| Crystal | Symmetry | Case | Functional | Remark | E_surf [J/m²] |
|---|---|---|---|---|---|
| AlZnZr2(100) surface | I4/mmm | 8.6 Å thick film | r²SCAN+SOC | - | 1.66 |
| Pd4Te(001) surface | P-421c | 8.6 Å thick film | vdW-DF2 | doubtful: it includes the strain energy of another functional's geometry | 0.57 |
| AlPtCa(010) surface | Pbcm | 3.8 Å thick film | hybrid DFT (HSE06) | doubtful: it includes the strain energy of another functional's geometry | 1.32 |
| InK3Br4(100) surface | I4/mmm | 6.5 Å thick film | MACE-MPA-0 (machine-learned potential) | - | 0.09 |